Calculated properties

## otherwise H-saturated Si(110) surface, band of the antisymmetric deformation of SiH3 bonded to Si (2 modes per cell) at the reacting site before the step Si2H5* → SiH* + SiH4(g) (at two bonded surface atoms (Si-Si2H5 and Si-H)), 1.3 nm² surface cell
rev-vdW-DF2 results
intensity-weighted band center in the harmonic approximation: 912 cm⁻¹

## α-cristobalite SiO2(101) with 4.9 single silanols per nm², band of the scissor of SiH2 bonded to two O (one mode per cell) at the reacting site after the step O-SiH2I* + H2O → O-SiH2(OH)* + HI (earlier: SiH2I2 binds at O-H and loses I as HI), 1.6 nm² cell
GGA-PBEsol results
remark: such values missed their lab check in r2SCAN+rVV10; the product may have lower forms
harmonic wavenumber: 931 cm⁻¹